Computed values

Task: estimate the r2SCAN meta-GGA result for AgAlSe2 [P63/mmc] (remark: without LO-TO splitting).
Answer: ω_max(Γ) 392 1/cm

Task: estimate the DFT-LDA result for C2Cl4S2 [P21/c].
Answer: cell volume per atom 19.3 Å³/atom

Task: estimate the r2SCAN meta-GGA result for AuHf2Pd [No. 225] (remark: doubtful).
Answer: cell volume per atom 18.8 Å³/atom

Task: estimate the r2SCAN meta-GGA result for Re4ScTi [No. 216].
Answer: near-Fermi-level density of states (DOS, window half-width ≈ 0.2 eV) 0.916 states/eV per atom

Q: What does GGA-PBEsol give for BeZn2SeTe2 [P63mc] (remark: doubtful)?
A: The static dielectric constant κ is 10.1.

Task: estimate the r2SCAN+SOC result for PdS4Sn [No. 12] (remark: doubtful: it includes the strain energy of another functional's geometry).
Answer: ΔHf -0.39 eV/atom

Task: estimate the GGA-PBEsol result for LuO6Sr2W [No. 12] (+2.25% [100]/[010] shear strain) (remark: without LO-TO splitting).
Answer: ω_max(Γ) 799 1/cm

Task: estimate the HSE06 hybrid DFT result for Al3Ni2PdRh3Zn3 [No. 44].
Answer: cell volume per atom 12.9 Å³/atom